First-principles data

[PBEsol on HSE06 geometries] InGaZnO4 (IGZO) (P2/m), phosphorus dopant on an oxygen site, Ga and Zn ordered in rows, charge +2, spin 1/2, on the O site with 2 Ga and 2 Zn at a mean 2.03 Å, about C1 symmetry, nucleus: In with 6 O at 2.06 to 2.38 Å, 3.06 Å from the atom with the most spin (remark: this charge is never the stable one; the isotropic part lacks core polarization): isotropic hyperfine coupling constant a_iso for ¹¹⁵In = 120 MHz, axial component of the ¹¹⁵In hyperfine tensor, (A∥ − a_iso)/2 = 6.55 MHz
[r2SCAN+rVV10] RuCp2 adsorbed on α-cristobalite SiO2(101) with 2.4 OSiMe3 and 2.4 OH per nm², coverage 0.61 per nm², intact (remark: one of several forms of this termination): adsorbate charge state from Bader charge analysis (net charge, electron gain negative) = 0.01 e, vacuum energy level shift on adsorption = -0.06 eV
[r2SCAN ΔSCF on r2SCAN+rVV10 geometries] pristine molybdenum (110) substrate, surface Mo atom (bonded to 10 Mo, and to N of the adsorbate; level with the adsorbate-free surface's top heavy atom; one of 2 alike) beside intact adsorbed NO, coverage 0.89 per nm²: Mo 3d5/2 binding energy (referenced to the Fermi level, calibrated to one measured line) = 227.78 eV, binding energy offset of the molybdenum 3d5/2 photoemission peak from the substrate's own peak = -0.12 eV, Mo 3d5/2 BE shift from the substrate line (initial-state part only) = -0.03 eV, relaxation contribution to the Mo 3d5/2 chemical shift with respect to the substrate peak = -0.09 eV
[DD-r2SCAN] monoclinic hafnia, cobalt dopant on a hafnium site, net spin 3 μB at charge +2 and 2 μB at charge +1, in a metastable form at charge +2 (remark: the same atoms are lower as another defect; the spin is unsure; the host itself traps this carrier about as well): trap level Et − Ev (+/2+) = 0.64 eV, trap depth Ec − Et (+/2+) = 5.94 eV
[RPBE//rev-vdW-DF2] the reaction SiHN(CH3)2* → SiN(CH3)2* + H* on Si-terminated PtSi(011) (axes b < a < c): forward barrier Ea,fwd, referenced to the adsorbed reactant = 0.57 eV
[PBEsol on HSE06 geometries] diamond cubic Si (Fd-3m), Fe on Si's site, charge 0, spin 2, about Cs symmetry, nucleus: Si with 3 Si at 2.34 to 2.36 Å and 1 Fe at 2.44 Å, 2.44 Å from the atom with the most spin (remark: not a gapped ground state in this method; rough, as it's sensitive to the k-mesh; the isotropic part lacks core polarization): Si-29 contact hyperfine constant = 8.47 MHz, anisotropic ²⁹Si hyperfine constant b (A∥ = a + 2b) = 0.99 MHz
[rev-vdW-DF2] surface step RuCl2(CO)3* + H* → RuCl(CO)3* + HCl* on the (0001) face of ruthenium (remark: this method puts whole depositions too far uphill): reaction energy relative to isolated adsorbed species, without coadsorbate interactions = 1.11 eV